Computed values

With r2SCAN, we obtain for hexagonal Zr5Sn3S (P63/mcm) a density ρ of 7.38 g/cm3, a formation energy ΔEcp relative to the most competing phases of -69 meV atom⁻¹, an atomisation energy per atom of 5.56 eV/atom and a density of states at the Fermi level of 0.40 per eV per atom.

With r2SCAN, we obtain for rhombohedral CaMgTi2O6 (R3) a density ρ of 3.84 g/cm3, a formation energy ΔEcp relative to the most competing phases of 33 meV atom⁻¹ and an atomisation energy per atom of 6.33 eV/atom.

Experiment gives BaZnGeSe4 (Ama2) a density of 4.897 g/cm³ (orthorhombic, from X-ray cell). Calculations on BaZnGeSe4 (Ama2) with r2SCAN yield a density ρ of 4.78 g/cm3, a formation energy ΔEcp relative to the most competing phases of -8 meV atom⁻¹ and an atomisation energy per atom of 3.62 eV/atom.

Calculations on tetragonal HoNiSb2 (P4/nmm) with r2SCAN yield a density ρ of 8.87 g/cm3, a formation energy ΔEcp relative to the most competing phases of 66 meV atom⁻¹ and a density of states at the Fermi level of 0.53 per eV per atom.

Calculations on SrNi4O8 (R-3m) with r2SCAN+U yield a density ρ of 4.50 g/cm3 and a formation energy ΔEcp relative to the most competing phases of 38 meV atom⁻¹.

Calculations on orthorhombic La2PtO4 (Cmce) with r2SCAN yield a density ρ of 8.35 g/cm3, a formation energy ΔEcp relative to the most competing phases of 36 meV atom⁻¹ and an atomisation energy per atom of 6.37 eV/atom.

Calculations on hexagonal Ni5P4 (P63mc) with r2SCAN yield a density ρ of 6.46 g/cm3, a formation energy ΔEcp relative to the most competing phases of -5 meV atom⁻¹, an atomisation energy per atom of 4.59 eV/atom and a density of states at the Fermi level of 0.32 per eV per atom.

Calculations on antiperovskite Sc3SnC with r2SCAN yield a density ρ of 4.77 g/cm3, an atomisation energy per atom of 5.49 eV/atom and a density of states at the Fermi level of 0.507 per eV per atom.

With r2SCAN, we obtain for orthorhombic Nb4GaC2 (Cmcm) a density ρ of 7.91 g/cm3, a formation energy ΔEcp relative to the most competing phases of 26 meV atom⁻¹, an atomisation energy per atom of 6.85 eV/atom and a density of states at the Fermi level of 0.42 per eV per atom.

With r2SCAN, we obtain for hexagonal Sr2Au6Si3 (P-62m) a density ρ of 10.47 g/cm3, a formation energy ΔEcp relative to the most competing phases of 33 meV atom⁻¹, an atomisation energy per atom of 3.98 eV/atom and a density of states at the Fermi level of 0.46 per eV per atom.

Calculations on trigonal PmTiNbO6 (P312) with HSE06 yield a density ρ of 5.44 g/cm3 and a formation energy ΔEcp relative to the most competing phases of 33 meV atom⁻¹.

Calculations on orthorhombic LaCu5Sn (Pnma) with r2SCAN yield a density ρ of 8.48 g/cm3, a formation energy ΔEcp relative to the most competing phases of 30 meV atom⁻¹, an atomisation energy per atom of 4.07 eV/atom and a density of states at the Fermi level of 0.28 per eV per atom.